L10 TiAl(101) / 7.2 F atoms per nm² / L10 TiAl(101) junction, sequence from the lowest layer up, close-packed rows parallel, top and bottom leads aligned by r2SCAN (remark: this method missed its lab check; an idealized interface; the parted faces rebuild; a lower electronic state may exist) -> W_sep at the weakest cut 1.38 J/m2